Simulation summary

| crystal | symmetry | system | theory | result |
|---|---|---|---|---|
| MoW5S3Te9 | P3 | close pair | r2SCAN+SOC | calculated occupied-unoccupied gap 0.000 eV |
| B2 TiRu(110) | No. 221 | 10.8 Å film | DFT-PBEsol | workfunction 4.59 eV |